Computed values

amorphous form of InGaZnO4, Zn atom (bonded to 3 O; to 4 O without the defect; 1.96 Å from the defect) at an O vacancy (charge 0; the missing O was bonded to 1 In and 3 Zn; nearest metals In at 1.5 Å, Zn at 2.0 Å, Zn at 2.1 Å, Zn at 2.2 Å and Ga at 3.9 Å) | r2SCAN meta-GGA (remark: not checked against measurements; a learned potential made the glass; with the core hole its sign may differ) | ΔEB(Zn 1s, initial state) with respect to the pristine-film Zn average: 0.98 eV | initial-state zinc 1s core-electron binding energy minus that of the same atom without the defect: 0.90 eV